Sc4CP2 (space group Pbam)
functional: DFT (PBEsol)
net magnetization: 0.00 μB/atom

LiSe2TlZn (space group P3m1, trigonal)
functional: r2SCAN meta-GGA
net magnetization: 0.00 μB/atom